First-principles data

amorphous 10:1:1 indium-gallium-zinc oxide, In atom (bonded to 5 O at 2.06 to 2.17 Å), sample 7, generated by quenching, no defect introduced; r2SCAN with semicore states (remark: such values missed their lab check, which had only other elements; a learned potential made the glass); indium-115 quadrupolar coupling C_Q 333 MHz